Calculated properties

We ran DFT-HSE06 on dilithium disulfide (space group P63/mmc) ((0001) in-plane biaxial strain of +4.5%, no out-of-plane cell relaxation) and found that its mean distance to the nearest neighbour is 2.400 Å, its shortest distance from Li to its first shell of neighbours is 2.616 Å and its longest distance from Li to its first shell of neighbours is 2.736 Å.
We ran DFT-r2SCAN on RuAl2 (space group Fm-3m) (on the lattice of PtAl2) and found that its mean distance to the nearest neighbour is 2.555 Å and its mean distance from the Ru site to its 8 nearest neighbours is 2.555 Å.
When UPdSb2 (space group P4/nmm) is calculated with mBEEF (remark: doubtful: it includes the strain energy of another functional's geometry), the formation energy is -0.41 eV per atom.
When TlNbF8 (space group Amm2) is calculated with DFT (LDA) (remark: doubtful: it relaxed to a cell whose proportions differ from the given one's by over 8%), the formation energy is -2.71 eV per atom.
We ran DFT-PBEsol on Ca2ScAgS4 (space group P2/m) (uniaxial [100] strain of -1.2%) and found that its hole mass (harmonic mean over directions) is 0.522 m_e, its energy relative to the unstrained cell is 0.896 meV/atom and its uniaxial stress, positive in tension is -1.109 GPa.
When Ca2In6Cd (space group P-3m1) (fixed Sr2In6Cd cell) is calculated with DFT-HSE06, the calculated band gap is 0.00 eV.
When Y2MnZn4Ga3 (space group P-4m2) is calculated with PET-OMat-S (machine-learned potential), the bulk modulus is 75 GPa.
When CuFeBr2I2 (space group P1) (+1% biaxial strain in the (001) plane) is calculated with DFT-HSE06, the volume is 37.3 Å³ per atom.
When an ultrathin sheet of SnPbSe2 is calculated with PBEsol+D3(BJ) (remark: doubtful), the ionization potential is 5.45 eV.
When AuAsF4 (space group Pmn21) is calculated with DFT-r2SCAN (remark: doubtful: the gap is so narrow that the bands may be crossed or inverted), the calculated band gap is 0.14 eV.
When NbPt4Se8Te2 (space group P3m1) (under 2 GPa) is calculated with PBEsol+DMFT, the largest lasting moment of a d shell in the paramagnet is 0.288 μB, the largest instantaneous moment of a d shell is 1.770 μB and the mass enhancement of the quasiparticles is 1.111.
We ran DFT (LDA) on Sc2H2IBr3 (space group P3m1) and found that its volume is 18.7 Å³ per atom.
We ran DFT-r2SCAN on Co4AgAl5 (space group P4/mmm) (remark: doubtful) and found that its density of states within about 0.2 eV of the Fermi level is 0.454 states/eV per atom.
When TiNi2Pd2Cu3 (space group P4mm) is calculated with DFT-PBEsol, the density is 9.583 g/cm³, the mean distance to the nearest neighbour is 2.506 Å, the lattice constant a is 3.819 Å, the lattice constant c is 6.758 Å and the mean distance from the Ti site to its 12 nearest neighbours is 2.604 Å.
We ran DFT-r2SCAN on Y6Te2S (space group C2/m) (on the lattice of In6Te2S) and found that its density of states within about 0.2 eV of the Fermi level is 0.877 states/eV per atom.
We ran PET-OMAD-S+D3(BJ) (machine-learned potential) on Cd6S2SeTe3 (space group Cm) and found that its volume is 28.7 Å³ per atom.
We ran DFT-r2SCAN on AgAuSnO2 (space group C2/c) (fixed AgAuPbO2 cell) and found that its mean distance to the nearest neighbour is 2.104 Å and its mean distance from the Sn site to its 4 nearest neighbours is 2.282 Å.
We ran r2SCAN+rVV10 on MgZnSn2Sb4 (space group I-4) and found that its formation energy is -0.13 eV per atom.
We ran DFT (LDA) on Pb2SSe (space group R3m) and found that its hole mass (harmonic mean over directions) is 0.214 m_e, its shear modulus (Hill average) is 22.38 GPa, its Young's modulus (Hill average) is 59.60 GPa, its elastic constant C11 is 78.30 GPa and its elastic constant C12 is 43.49 GPa.
We ran DFT-PBEsol on CaLa2PbO6 (space group R-3) and found that its onset of strong absorption (10 per μm) is 3.192 eV, its reflectance at 589 nm is 16.49 %, its refractive index at 589 nm is 2.368, its extinction coefficient at 589 nm is 0.000, its refractive index at 193 nm is 2.303 and its extinction coefficient at 193 nm is 1.704.
When Co2AgCu (space group I-4m2) is calculated with SevenNet-l3i5 (machine-learned potential), the bulk modulus is 152 GPa.
We ran DFT-r2SCAN on VPt4Si5 (space group P3m1) ((0001) in-plane biaxial strain of +2.4%, no out-of-plane cell relaxation) and found that its calculated band gap is 0.00 eV.
We ran WC on SrCaSnPbTe4 (space group P2/m) (uniaxial ε_[010] = +3%, ε_⊥ = 0) and found that its calculated smallest direct gap is 1.150 eV.
When gamma′-trinickel aluminide (space group Pm-3m) (uniaxial [111] strain of -1.6%) is calculated with PET-OMat-S (machine-learned potential), the energy relative to the unstrained cell is 2.863 meV/atom and the uniaxial stress, positive in tension is -5.197 GPa.
We ran PET-OMat-S (machine-learned potential) on YPd5Al2 (space group I4/mmm) and found that its volume is 16.1 Å³ per atom.
We ran HSE06+D3 on W2TiS5Te (space group Cm) (-0.5% biaxial strain parallel to (001)) and found that its longest distance from Te to its first shell of neighbours is 2.787 Å and its strain normal to the (001) plane is 0.396 %.
We ran DFT-PBEsol on Ir8Li3MgGe4 (space group I4/mmm) and found that its lowest optical phonon at the zone centre (negative if imaginary) is 77.64 cm⁻¹.
When TaWHf2C4 (space group C2/m) is calculated with DFT-PBEsol, the mean distance from the Hf site to its 6 nearest neighbours is 2.277 Å.
We ran SOGGA on VRe (space group P21/m) and found that its formation energy is -0.27 eV per atom.
When Pb2GeMgTe4 (space group Cmmm) (at 2 GPa) is calculated with DFT-r2SCAN, the lattice constant a is 8.778 Å, the lattice constant b is 12.40 Å, the lattice constant c is 4.405 Å, the density is 7.079 g/cm³, the mean distance to the nearest neighbour is 3.086 Å and the shortest distance from Pb to its first shell of neighbours is 3.099 Å.
We ran DFT-PBEsol on L12 Mn3Ge (space group Pm-3m) and found that its formation energy is -0.07 eV per atom.
When sodium metaantimonate (space group Cmcm) is calculated with LAK (remark: doubtful), the hole mass (harmonic mean over directions) is 1.455 m_e.